DFT results

orthorhombic InPt5(010) surface (space group Cmmm), 6.0 Å thick film; GGA-PBEsol (remark: doubtful); density of states N(E) averaged over approximately E_F ± 0.2 eV: 0.921 states/eV per atom